At the r²SCAN level, monoclinic Th2Ru (C2/m) shows a heat of formation of -0.40 eV/atom.
According to HSE06, CuAl3As2Se2 (P-4m2) has a heat of formation of -0.70 eV/atom.
According to r2SCAN+rVV10, orthorhombic tin monoxide (Pmn21) has a heat of formation of -1.33 eV/atom. Measurements on SnO (P4/nmm) find a formation enthalpy of -280.7 kJ/mol (298 K).
According to GGA-PBEsol, monoclinic TiTa2C2 (C2/c) has a heat of formation of -0.71 eV/atom.
According to r²SCAN, tetragonal Mn2RuSi (I-4m2) has a heat of formation of -0.40 eV/atom.
At the r²SCAN level, orthorhombic PuAl4 (Imma) shows a heat of formation of -0.32 eV/atom. In the lab, it shows a formation enthalpy of -181 kJ/mol.
At the r²SCAN level, trigonal Al2Ge2O7 (P-31m) shows a heat of formation of -2.48 eV/atom.
At the GGA-PBEsol level, forsterite (Mg2SiO4) (Pnma) shows a heat of formation of -2.89 eV/atom. In the lab, it shows a formation enthalpy of -2178 kJ/mol, or -3.225 eV/atom (forsterite, 298 K).
According to r²SCAN, Ti4AgC3 (P63/mmc) has a heat of formation of -0.78 eV/atom.
According to GGA-PBEsol, tetragonal BiSc2O2 (I4/mmm) has a heat of formation of -2.64 eV/atom.
According to r²SCAN, tetragonal Al2CTe (I-42d) has a heat of formation of -0.26 eV/atom.
At the r2SCANh level, triclinic Bi8MnIr7O32 (P1) shows a heat of formation of -1.01 eV/atom.
At the r²SCAN level, monoclinic Hg2Cd2ZnTe5 (C2) shows a heat of formation of -0.41 eV/atom.
According to HSE06, cubic LaPr7Ni8Bi8 (F-43m) has a heat of formation of -0.83 eV/atom.
According to r²SCAN, Y2Au (Pnma) has a heat of formation of -0.71 eV/atom.
At the r²SCAN level, monoclinic NaTa3O8 (C2/c) shows a heat of formation of -3.02 eV/atom.
According to GGA-PBEsol, Zr3AsTe3 (P63/m) has a heat of formation of -1.03 eV/atom.
According to r²SCAN, monoclinic AgGa16Sn7O32 (Cm) has a heat of formation of -1.77 eV/atom.
At the r²SCAN level, tetragonal WBe8Ge4Si3P16 (I-4) shows a heat of formation of -0.31 eV/atom.
At the HSE06+D3 level, tetragonal NdZnSbO (P4/nmm) shows a heat of formation of -1.82 eV/atom.
According to r2SCANh, orthorhombic CuSbSe (Pnma) has a heat of formation of -0.21 eV/atom.
According to r²SCAN, Heusler Pd2ZrSn has a heat of formation of -0.75 eV/atom.
At the r²SCAN level, rhombohedral ZnPtO3 (R-3) shows a heat of formation of -1.01 eV/atom.
According to r²SCAN, hexagonal CaLa2Ni6 (P6/mmm) has a heat of formation of -0.19 eV/atom.